First-principles data

1. In diffusion along the Σ3 (111)[1-10] symmetric tilt grain boundary in fcc Cu: DFT (PBEsol) (remark: the same calculation in r2SCAN missed its lab check) segregation energy relative to the most stable site in bulk Cu (negative = favourable) 0.00 eV